DFT results

## Zr4ZnSnC2 (P-6m2)
r2SCAN results
cell volume per atom: 17.6 Å^3/atom

## cubic Zn3CoBa (Pm-3m, No. 221)
SevenNet-l3i5 (machine-learned potential) results
frequency of the lowest Γ-point optical mode (negative values denote imaginary frequencies): -50.68 cm^-1

## orthorhombic ordered Cr2Al0.5Ga0.5 (Cmmm, No. 65)
PET-OMat-S (machine-learned potential) results
cell volume per atom: 12.6 Å^3/atom

## trigonal Sc3TeS2 (P-3m1, No. 164)
rev-vdW-DF2 results
cell volume per atom: 22.2 Å^3/atom

## Ru2PtAl3 (Cmmm)
LDA results
remark: doubtful: the average over energy may be far from the value at the Fermi level itself, and can even change the other way
density of states N(E) averaged over approximately EF ± 0.2 eV: 0.282 states/eV per atom

## orthorhombic Ti2SiGeO8 (Pmma, No. 51), lattice parameters set to Sn2SiGeO8 values
r2SCAN results
calculated bandgap energy: 1.41 eV

## trigonal NiCo2NbSi5 (P3m1, No. 156), ε_[1-100] = +1%, uniaxial
PBEsol results
density of states N(E) averaged over approximately EF ± 0.2 eV: 0.236 states/eV per atom
strain energy: 0.802 meV/atom
uniaxial tensile stress (negative in compression): 2.111 GPa

## tetragonal Fe2LiB2 (I4/mmm, No. 139)
r2SCAN results
density of states N(E) averaged over approximately EF ± 0.4 eV: 0.396 states/eV per atom
isotropic shear modulus μ (Hill approximation): 55.03 GPa
VRH-averaged elastic modulus E: 148.2 GPa
maximum phonon frequency at Γ (simulation cell): 763.9 cm^-1
largest on-site spin moment: 2.068 μ_B
mL (most magnetic element): 0.041 μ_B

## Ag2ZnSiS4 (Pc), +3% uniaxial strain along [010], other dimensions held
HSE06 results
average nearest-neighbor distance ⟨dNN⟩: 2.278 Å
shortest Si nearest-neighbour distance: 2.136 Å
longest Si–X distance (X = first-shell neighbor): 2.150 Å

## rhombohedral Ga6ScAs7 (R3m, No. 160)
HSE06 results
ΔHf: -0.54 eV atom⁻¹

## Ta4Cr2C3 (P3m1)
LDA results
cell volume per atom: 12.0 Å^3/atom

## monoclinic ordered SnSe0.25S0.75 (Pm, No. 6)
r²SCAN0 results
remark: doubtful: it includes the strain energy of another functional's geometry
ΔE relative to the Cm ordered structure (50% unlike pairs): 1.117 meV/atom

## hexagonal FeTe (P63/mmc, No. 194)
MGGAC results
density of states N(E) averaged over approximately EF ± 0.2 eV: 0.835 states/eV per atom
Fermi-surface average of vF: 3.415 10⁵ m/s
spin polarization near the Fermi level: -44.25 %
largest on-site spin moment: 2.979 μ_B
experimental value: FeTe (P4/nmm): ordered moment = 2.3 μB (for Fe, approximate)

## hexagonal Sn2ZnNiU2 (P-6m2, No. 187), +3% biaxial (0001) strain at constant perpendicular cell length
HSE06 results
density of states N(E) averaged over approximately EF ± 0.2 eV: 0.514 states/eV per atom
spin polarization near the Fermi level: 32.19 %

## GaAl3NAs3 (P3m1)
PET-OMAD-S (machine-learned potential) results
ΔHf: -0.37 eV atom⁻¹

## orthorhombic Mg2PN3 (Cmc21, No. 36), +2.4% axial strain along [010] at fixed cross-section
HSE06 results
calculated Eg^dir: 5.715 eV
strain energy: 5.466 meV/atom
uniaxial tensile stress (negative in compression): 6.931 GPa